Ga2GeSiO7 [Cm] was studied in DFT-PBE, where its density equals 4.633 g/cm³, its mean distance to the nearest neighbour equals 1.729 Å, its lattice constant a equals 6.585 Å, its lattice constant b equals 8.119 Å, its lattice constant c equals 4.996 Å and its β of the conventional cell equals 109.1 °.
Within DFT-PBE, AgC12Li [P6/mmm] (at the lattice parameters of LiZnC12) is found to have a mean distance to the nearest neighbour of 1.700 Å and a mean distance from the Ag site to its 18 nearest neighbours of 4.249 Å.